Task: estimate the HSE06 result for rhombohedral Ba$_{2}$SeS (R-3m).
Answer: enthalpy of formation -2.30 eV atom⁻¹

Q: What does r²SCAN give for rhombohedral CaLaNSe (R3m)?
A: The enthalpy of formation is -1.82 eV atom⁻¹.

Q: What does r2SCAN+rVV10 give for CaGe2S5 (Fd-3m)?
A: The enthalpy of formation is -0.86 eV atom⁻¹.

Task: estimate the r²SCAN result for orthorhombic CaRhIn intermetallic (Pnma).
Answer: enthalpy of formation -0.61 eV atom⁻¹

Q: What does r2SCAN+rVV10 give for monoclinic Ba$_{2}$LaN$_{2}$Cl (Pc)?
A: The enthalpy of formation is -1.61 eV atom⁻¹.

Q: What does r²SCAN give for hexagonal H$_{2}$Si$_{2}$O$_{3}$ (P6mm)?
A: The enthalpy of formation is -1.90 eV atom⁻¹.

Task: estimate the r²SCAN result for monoclinic potassium zirconium fluoride K$_{2}$ZrF$_{6}$ (C2/c).
Answer: enthalpy of formation -3.70 eV atom⁻¹

Measurements on GaSe (phase not stated) find a formation enthalpy of -158.99 kJ/mol (298 K).
Task: estimate the vdW-DF-cx result for beta-GaSe (P63/mmc).
Answer: enthalpy of formation -0.55 eV atom⁻¹

Q: What does HSE06+D3 give for tetragonal lithium indium sulfide LiInS$_{2}$ (P-4m2)?
A: The enthalpy of formation is -1.10 eV atom⁻¹.

Task: estimate the r²SCAN result for tetragonal tantalum hydride TaH (P4$_{2}$/mmc).
Answer: enthalpy of formation -0.11 eV atom⁻¹

Q: What does r2SCAN+rVV10 give for monoclinic cesium indium gallium sulfide Cs$_{3}$InGa$_{2}$S$_{6}$ (C2/c)?
A: The enthalpy of formation is -1.21 eV atom⁻¹.

Q: What does r²SCAN give for rhombohedral barium carbide BaC$_{6}$ (R-3m)?
A: The enthalpy of formation is -0.14 eV atom⁻¹.

Q: What does PBE give for orthorhombic calcium rhodium phosphide CaRhP (Pnma)?
A: The enthalpy of formation is -0.96 eV atom⁻¹.

Task: estimate the r²SCAN result for tetragonal tantalum antimonide Ta$_{5}$Sb$_{4}$ (I4/m).
Answer: enthalpy of formation -0.21 eV atom⁻¹

Q: What does r²SCAN give for hexagonal Pd$_{3}$Tl$_{2}$Bi intermetallic (P6/mmm)?
A: The enthalpy of formation is -0.18 eV atom⁻¹.

Task: estimate the r²SCAN result for orthorhombic barium copper indium sulfide BaCuInS$_{3}$ (Cmcm).
Answer: enthalpy of formation -1.21 eV atom⁻¹

Q: What does r²SCAN give for MoSe2S2 (R-3)?
A: The enthalpy of formation is -0.22 eV atom⁻¹.

Experimentally, BiPO4 (monoclinic, P21/c) has a formation enthalpy of -1173 kJ/mol.
Q: What does r²SCAN give for monoclinic BiPO$_{4}$ (C2)?
A: The enthalpy of formation is -2.07 eV atom⁻¹.

Task: estimate the r²SCAN result for hexagonal Zr$_{5}$Si$_{3}$B (P6$_{3}$/mcm).
Answer: enthalpy of formation -0.87 eV atom⁻¹

Q: What does r2SCAN+rVV10 give for orthorhombic CsSrPSeS$_{3}$ (Pnma)?
A: The enthalpy of formation is -1.35 eV atom⁻¹.

Task: estimate the r²SCAN result for ThMgAsN (P4/nmm).
Answer: enthalpy of formation -1.49 eV atom⁻¹

Q: What does r²SCAN give for PtSbS (P213)?
A: The enthalpy of formation is -0.46 eV atom⁻¹.

Q: What does r²SCAN give for tetragonal ThOSe (P4/nmm)?
A: The enthalpy of formation is -3.23 eV atom⁻¹.

Task: estimate the r²SCAN result for orthorhombic zirconium beryllium silicide Zr$_{2}$BeSi (Amm2).
Answer: enthalpy of formation -0.68 eV atom⁻¹